Simulation summary

Compound  Space group  Case  Functional  Density of states within about 0.2 eV of the Fermi level [states/eV per atom]  Mean in-plane stress, positive in tension [GPa]
Ag3Cu3Sn2  Pmm2  -1% biaxial strain in the (001) plane  DFT-LDA  0.263  -1.535